{"formula": "Zr6C2B", "sg": "P-31m", "xc": "r²SCAN", "300 K lattice-scattering resistivity in the basal plane [μΩ cm]": 31.99, "phonon resistivity ρph parallel to c at room temperature [μΩ cm]": 46.39, "electron-phonon coupling constant λ": 0.302, "conduction-electron mean free path at room temperature [nm]": 5.296}
{"formula": "trigonal titanium tantalum aluminum carbide TiTaAlC", "sg": "P-3m1, trigonal", "xc": "GGA-PBEsol", "300 K lattice-scattering resistivity in the basal plane [μΩ cm]": 12.35, "phonon resistivity ρph parallel to c at room temperature [μΩ cm]": 96.72, "electron-phonon coupling constant λ": 0.175, "conduction-electron mean free path at room temperature [nm]": 13.97}